Computed values

[DFT (PBEsol)] AsNO (I2_12_12_1): computed energy gap = 2.06 eV
[HSE06 hybrid DFT] LiZn2GaO4 (I-42m), same cell size and shape as LiZn2AlO4: computed energy gap = 3.66 eV
[HSE06 hybrid DFT] MgCd2S2Te (P3m1), at 1.5 GPa: computed energy gap = 1.02 eV
[DFT-LDA] MgYAg2Si2 (P-3m1): computed energy gap = 0.00 eV